First-principles data

Task: estimate the LDA result for Ga₄NSb₃ [Amm2, no. 38] (with the lattice vectors of In₄NSb₃).
Answer: computed bandgap 0.00 eV